crystal & space group & case & method & remark & result \\
\hline
rutile GeO$_{2}$ & P4$_{2}$/mnm, #136 & substitutional Zn impurity at the Ge site (Zn$_{\mathrm{Ge}}$), charge -1, spin 1/2, about D2h symmetry, nucleus: Ge with 6 O at 1.87 to 1.92 Å, 3.42 Å from the atom with the most spin, mean of 4 alike & DD-PBE0 on HSE06 geometries & the isotropic part lacks core polarization & isotropic ⁷³Ge hyperfine coupling a 4.68 MHz; axial ⁷³Ge hyperfine coupling b (A∥ = a + 2b) -0.18 MHz \\
bare TiN(100) & - & surface Ti atom (bonded to 5 N, and to N of the adsorbate; 0.2 Å above the adsorbate-free surface's top heavy atom) beside the adsorbed product of the step Zr(NEtMe)4 → Zr(NEtMe)3* + NEtMe*, coverage 0.86 per nm² & RPBE ΔSCF on r2SCAN+rVV10 geometries & its lab check passed, but had no case like this; the product may have lower forms & core-level Ti 2p3/2 binding-energy shift (relative to the substrate's own line) 0.43 eV \\
amorphous In-Ga-Zn-O (In:Ga:Zn = 1:1:2) & - & In atom (bonded to 6 O; 3.74 Å from the defect) at an O vacancy holding two H (charge +2; as one H on metal and a hydroxyl; the missing O was bonded to 1 In, 1 Ga and 2 Zn; nearest metals Zn at 2.0 Å, Zn at 2.0 Å, In at 2.2 Å, Ga at 2.4 Å and Zn at 3.4 Å) & DFT (r2SCAN) & such values missed their lab check, which had only other elements; a learned potential made the glass & quadrupole coupling C_Q of ¹¹⁵In 167 MHz; field-gradient asymmetry η 0.89 \\
the reaction Ir(Me-amd)(CO)2* → Ir(CO)2* + Me-amd* on Ir(111) precovered with 7.4 Si per nm² & - & 1.61 nm² cell, Me-amd: N,N'-dimethylacetamidinate & harmonic transition-state theory on optB88-vdW//rev-vdW-DF2 & the same calculation in rev-vdW-DF2 missed its lab check on clean surfaces' barriers; the barrier may be far too high, as the path may not begin at the reactant's lowest pose; the path may rise further; only an estimate, as no saddle converged; may be too fast, as any rise to the separated fragments isn't counted & log10 of the reaction probability per collision from the gas (300 °C) 0.0 \\
formation of [Cr(C$_{10}$H$_{12}$N$_{2}$O$_{8}$)]⁻ and 6 H$_{2}$O from aqueous [Cr(H$_{2}$O)$_{6}$]³⁺ and C$_{10}$H$_{12}$N$_{2}$O$_{8}$⁴⁻ & - & ligand, in any protonation state: ethylenediaminetetraacetate & PBE0-D3(BJ)/SMD//B3LYP-D4 with no outer waters & the same calculation in ωB97M-V/SMD missed its lab check; the method's mean absolute error on like measurements is 10.0 log units & log10 of the binding constant at 25 °C 72.2 \\
gaseous AuCl(C2H4) & - & name: chloro(ethylene)gold & binary-encounter-Bethe (BEB) theory on G0W0 levels//ωB97X-D3(BJ) & not checked against measurements & peak total electron-impact ionization cross section 15.6 Å²; electron energy at the peak of the ionization cross section 73 eV \\
Ti2AlC & P63/mmc & N trapped at a vacancy of C, N next to 6 Ti & RPBE on rescaled r2SCAN geometries & not checked against measurements & binding energy of interstitial N to the vacancy (positive if they attract, without zero-point energy) 3.71 eV; binding energy of interstitial N to the vacancy (positive if they attract, with zero-point energy from r2SCAN) 3.71 eV \\
F diffusion along the Σ17 (530)[001] symmetric tilt grain boundary in bcc W & - & - & DFT-PBEsol & the same calculation in r2SCAN missed its lab check & energy of the substitutional F above the most stable state of F there 0.00 eV; energy of the interstitial F above the most stable state of F there 0.01 eV \\
bare Al(111) & - & ordered monolayer of the thiol C11H24S (R-SH → RS* + ½ H2, R = undecyl), 4.15 molecules per nm², 2 per cell & rev-vdW-DF2 & - & number of gauche bonds in the tails 0 per cell; mean number of bonds to the surface 2 per molecule; mean bond length from the molecule's S to the surface's Al 2.46 Å \\
dissociation of SiH$_{2}$Cl$_{2}$* into SiH$_{2}$Cl* and Cl* on the Si-terminated C54 TiSi$_{2}$(111) surface precovered with 15.4 F atoms/nm² & - & surface cell area 1.36 nm² & r2SCAN+rVV10//rev-vdW-DF2 & the same calculation in rev-vdW-DF2 missed its lab check on clean surfaces' barriers; the surface itself rearranges; the layer rearranges into a lower form than its reference; the layer has a lower arrangement that the search missed; counts from the reactant's rearranged layer; may include a further rebuilding of the surface & activation barrier from the adsorbed reactant 1.61 eV \\
4H-SiC:Tl (P63mc, [Tl] = 3.0×10²¹ cm⁻³, 6.25% of Si sites) & - & neutral impurity under periodic boundary conditions, hexagonal-layer site surrounded by 4 C, site-symmetry group 3m, cell held at the undoped r2SCAN lattice, without spin-orbit coupling & DFT (r2SCAN) & not checked against measurements; another form is close in energy, and other methods may prefer it; its carriers are neither clearly free nor bound; the valence band edge is ill-defined & calculated mean energy of the minority-spin impurity band in the gap (above the valence band edge) 0.52 eV; calculated bottom of the minority-spin impurity band in the gap (above the valence band edge) -0.13 eV; calculated top of the minority-spin impurity band in the gap (above the valence band edge) 0.90 eV; filling of the minority-spin impurity band in the gap 39 %; share on Tl of the minority-spin impurity band in the gap 22 %; share on Tl's neighbors of the minority-spin impurity band in the gap 54 % \\
surface reaction Si$_{3}$H$_{8}$* → SiH$_{3}$SiH$_{2}$SiH$_{2}$* + H* over NiSi(111) (Ni/Si termination) at an acac coverage of 1.9 per nm² & - & 1.54 nm² cell, acac: acetylacetonate & harmonic transition-state theory on rev-vdW-DF2 & this method missed its lab check on clean surfaces' barriers & log10 of the backward rate constant in s⁻¹ (300 °C, per site at unit coverages) 1.1; log10 of the reaction probability per collision from the gas (300 °C, if the layer doesn't block it) -2.8 \\
monoclinic ZrO$_{2}$ & - & substitutional Cl impurity at the O site paired with a substitutional Ta impurity at the Zr site (Cl$_{\mathrm{O}}$–Ta$_{\mathrm{Zr}}$), charge +1, spin 1/2, on the O site with 3 Zr at a mean 2.09 Å, about C1 symmetry, nucleus: Zr with 7 O at 2.05 to 2.26 Å, 3.49 Å from the atom with the most spin & hybrid DFT (HSE06) & hardly checked against measurements for such a metal; the isotropic part is numerically unsure by about 3 MHz; the isotropic part lacks core polarization & isotropic ⁹¹Zr hyperfine coupling a -8.03 MHz \\
clean Mo(110) & - & band of the rock of CH3 bonded to C (mixed with the twist of CH2 bonded to C and Zn; the highest in wavenumber of 5 such; one mode per cell) at the reacting site after the step ZnEt2 → ZnEt* + Et*, cell area 1.1 nm² & r2SCAN+rVV10 & not checked against measurements; the product may have lower forms & infrared intensity (per cell, field normal to the surface) 0.0 km/mol \\
zinc tin oxide Zn$_{2}$SnO$_{4}$ & P4$_{1}$22, #91 & W interstitial defect (W$_{\mathrm{i}}$) & hybrid DFT (HSE06) & a lower state may be missing; the guest may have taken a host atom's site; spin-orbit coupling matters here, and is left out; less sure for a partly filled d or f shell; an unsure finite-size correction; the host's gap may be too narrow; this method missed its lab check & transition level above valence band (+6/+5) 0.86 eV; transition level below conduction band (+6/+5) 2.45 eV \\
polar orthorhombic (Pca21) ZrO2 with Lu on 6.25% of the cation sites and compensating vacancies on 1.56% of the O sites & - & (111) film at 0% biaxial strain, one quasi-random Zr30Lu2O63 cell, uniform polarization reversal through the tetragonal structure & r2SCAN+rVV10 & not checked against measurements & switching barrier 31.1 meV per formula unit; energy of the reversed state relative to the start, with the dopants left in place 8.7 meV per formula unit; spontaneous polarization (half the charge switched along c) 48.8 μC/cm²; spontaneous polarization (normal to the film) 28.4 μC/cm² \\
orthorhombic Hf0.5Zr0.5O2 between TiN(111) electrodes with 5.6 more O per nm² & - & added Si atom (bonded to 2 O at 1.66 to 1.78 Å and 2 Ti at 2.50 to 2.54 Å; 2.0 Å into the orthorhombic Hf0.5Zr0.5O2 from the electrode's outer plane that the polarization points towards) at Si on Hf's site (2.0 Å into the orthorhombic Hf0.5Zr0.5O2 from the electrode's outer plane that the polarization points towards) in a stack & r2SCAN ΔSCF & atoms' shifts narrowly missed their lab check; one small model of the interface; the oxide has a head-to-head domain wall; includes a wider rearrangement of the stack; atoms move off their sites; the oxide's binding energies are probably too high & core-level Si 2p binding energy (from the Fermi level, calibrated to one measured line) 100.13 eV \\
supported Co_3 cluster on NH$_{2}$- and NH-covered β-Si$_{3}$N$_{4}$(10$\bar{1}$0) (4.5 and 4.5 per nm², respectively) & - & lowest-energy isomer identified, without surface reaction & DFT-PBEsol & the same calculation in r2SCAN+rVV10 missed its lab check; may include a change of the surface itself; an atom lies within the surface; the flat form isn't level & binding energy per atom against isolated adatoms (positive if bound) 1.92 eV; energy to detach one atom as an isolated adatom 3.16 eV; energy per atom relative to the bulk metal 2.62 eV; binding energy per atom against free atoms (positive if bound) 3.20 eV \\
CuCl(110) slab & - & ligand transfer Cl* + HCOOH → HCOO* + HCl, which hands HCOO to a top Cu atom (originally bonded to 3 Cl), 1.60 nm² surface cell & transition-state theory on HSE06-D3(BJ)//r2SCAN+rVV10 & r2SCAN+rVV10 missed its lab check on barriers; a lower path may exist; the whole slab distorted, so it may not be the real surface & log10 of the rate of crossing the barrier in s⁻¹ (from the gas at 1 Torr, per free site, 150 °C) -9.9; log10 of the rate of crossing the barrier in s⁻¹ (from the gas at 1 Torr, per free site, 250 °C) -7.8; log10 of the rate of crossing the barrier in s⁻¹ (from the gas at 1 Torr, per free site, 350 °C) -6.3; log10 of the rate constant of crossing the barrier in s⁻¹ (from the adsorbed state, 150 °C) -3.8; log10 of the rate constant of crossing the barrier in s⁻¹ (from the adsorbed state, 250 °C) -0.7; log10 of the rate constant of crossing the barrier in s⁻¹ (from the adsorbed state, 350 °C) 1.3 \\
W_Ga with added H near the a-HfO$_{2}$/a-InGaZnO$_{4}$ interface & - & a-InGaZnO$_{4}$ side of interface 1, d = 1.4 Å & hybrid DFT (HSE06) & one site in one model; includes a wider rearrangement of the stack; an unsure charge correction; not checked against measurements & binding energy (positive if bound) relative to interstitial H 5.8 Å into the amorphous InGaZnO4 (Fermi level at the VBM of amorphous InGaZnO4) -0.10 eV; binding energy (positive if bound) relative to interstitial H 5.8 Å into the amorphous InGaZnO4 (Fermi level at mid-gap of amorphous InGaZnO4) -0.10 eV; binding energy (positive if bound) relative to interstitial H 5.8 Å into the amorphous InGaZnO4 (Fermi level at the CBM of amorphous InGaZnO4) -0.10 eV \\
clean GaN(10$\bar{1}$0) surface & - & ordered monolayer of the carboxylic acid C11H5F17O2 (R-COOH → RCOO* + H*, R = 1H,1H,2H,2H-perfluorodecyl, H* on a surface anion) & rev-vdW-DF2 & not checked against measurements; a small difference, which magnifies errors & reaction energy per added molecule (on going from 2.03 to 2.43 per nm², negative if favourable) -4.2 eV; reaction energy per added molecule (on going from 2.43 to 3.04 per nm², negative if favourable) -4.6 eV \\
titanium silicide TiSi & Pnma, #62 & vacancy-mediated migration of Mg, substituting for Si, with an Si vacancy partner, cell setting b < c < a & DFT (r2SCAN) & - & Bader charge of Mg (at the transition state) 1.60 e; magnetic moment of Mg (at the transition state) 0.01 μB; relaxation volume (at the transition state) 8.7 Å³; shortest Mg-Si distance (at the transition state) 2.54 Å; shortest Mg-Ti distance (at the transition state) 2.92 Å \\
reaction SiCl* + H* → HCl* + Si* on Si-terminated tetragonal WSi2(112) precovered with 14.5 O per nm² & - & surface cell area 1.24 nm² & rev-vdW-DF2 & this method missed its lab check on clean surfaces' barriers; the layer has a lower arrangement that the search missed; the barrier may be too high, as the path starts above the reactants' lowest state; the surface itself rearranges; the layer rearranges into a higher form than its reference, and a lower one may exist; may include a further rebuilding of the surface; the clean surface was searched harder than the layer & energy of the transition state less that on the clean surface, both relative to the gas 1.72 eV \\
WN & Pm-3m & Ta on W's site, rich limits set by the pure elements or spontaneous vacancies, ignoring other compounds & PBEsol on r2SCAN geometries & not checked against measurements & solution energy (W-rich, Ta from bulk Ta) -0.95 eV; solution energy (N-rich, Ta from bulk Ta) -2.05 eV \\
CuAl$_{2}$ intermetallic & I4/mcm, #140 & freestanding (101) thin film (t = 0.75 nm), 12-atomic-layer slab, Al-terminated on both sides, unrelaxed spacing of 0.34 Å to the subsurface Cu layer, ordered Cl adlayer of 4.3 atoms/nm² on the top surface & PBEsol on rescaled r2SCAN geometries & - & density of states at the Fermi level (per atom of the conductor) 0.479 states/(eV atom) \\
HfZrO4 & Pc & Al on Zr's site next to La on Hf's site, polar orthorhombic phase, Hf and Zr in alternate (001) planes, charge -1, spin 1/2, about C1 symmetry, nucleus: La with 8 O at 2.32 to 2.77 Å, part of the defect, 2.49 Å from the atom with the most spin & r2SCAN on HSE06 geometries & this charge is never the stable one & net spin on the atom (in its Voronoi cell) 0.013 electrons \\
amorphous phase of InGaZnO$_{4}$ (270 K/ps quench) & - & mean spectrum of 8 random O atoms, sample 7, generated by quenching, no defect introduced, smeared by 1 eV, energy axis anchored to the peak position measured for ZnO & r2SCAN with a full core hole & not checked against measurements; a learned potential made the glass & peak cross-section of the O K-edge absorption (the only peak) 0.95 Mb \\
gaseous YCl2(NEt2)⁺ & - & doublet, cation of: dichloro(diethylamido)yttrium & ωB97X-D3(BJ) & - & Hirshfeld charge on the Y atom 0.84 e; Hirshfeld charge on each Cl atom -0.24 e; Hirshfeld charge on the diethylamido ligand 0.64 e; Hirshfeld spin population on the Y atom 0.03; Hirshfeld spin population on each Cl atom 0.01; Hirshfeld spin population on the diethylamido ligand 0.95 \\
missing As atom near the interface of Al$_{2}$O$_{3}$ on In$_{0.5}$Ga$_{0.5}$As(001) terminated by cations & - & 4.9 Å inside In$_{0.5}$Ga$_{0.5}$As from interface 1, the cation-terminated top In$_{0.5}$Ga$_{0.5}$As (001) surface capped by Al$_{2}$O$_{3}$ & TASK & one site in one model; one charge is only metastable; the defect moves or rebonds away from this site; includes a wider rearrangement of the stack; the same calculation in HSE06 missed its lab check & transition level above valence band of In0.5Ga0.5As (-2/-3) 0.97 eV \\
zinc oxide ZnO & - & substitutional Cu impurity at the Zn site paired with a substitutional Si impurity at the Zn site (Cu$_{\mathrm{Zn}}$–Si$_{\mathrm{Zn}}$), charge +2, spin 1/2, about C1 symmetry, nucleus: Zn with 4 O at 1.96 to 2.00 Å, 3.18 Å from the atom with the most spin & hybrid DFT (HSE06) & - & quadrupole coupling eQVzz/h of ⁶⁷Zn 4.74 MHz; field-gradient asymmetry η 0.81; net spin on the atom (in its Voronoi cell) 0.005 electrons; net p spin on the atom (in its PAW sphere) 0.001 electrons; net d spin on the atom (in its PAW sphere) 0.003 electrons \\
oxygen vacancy with an added fluorine atom near the interface of orthorhombic Hf$_{0.5}$Zr$_{0.5}$O$_{2}$(100) deposited on amorphous SiO$_{2}$ & - & within orthorhombic-phase Hf$_{0.5}$Zr$_{0.5}$O$_{2}$ at a distance of 0.7 Å from interface 1 & DFT (r2SCAN) & one site in one model; a lower state of another sort isn't counted; not checked against measurements & binding energy (positive if bound) relative to interstitial F 3.5 Å into the orthorhombic Hf0.5Zr0.5O2 (Fermi level at the VBM of orthorhombic Hf0.5Zr0.5O2) 2.84 eV; binding energy (positive if bound) relative to interstitial F 3.5 Å into the orthorhombic Hf0.5Zr0.5O2 (Fermi level at mid-gap of orthorhombic Hf0.5Zr0.5O2) 2.84 eV \\
4H-SiC & - & substitutional Ga impurity at the Si site paired with a substitutional P impurity at the Si site (Ga$_{\mathrm{Si}}$–P$_{\mathrm{Si}}$), ground-state structure at each charge state q & DFT (r2SCAN) & not checked against measurements & lowest principal value of the elastic dipole (positive if it expands the crystal) (charge 0) 1.8 eV; middle principal value of the elastic dipole (positive if it expands the crystal) (charge 0) 2.4 eV; highest principal value of the elastic dipole (positive if it expands the crystal) (charge 0) 2.6 eV \\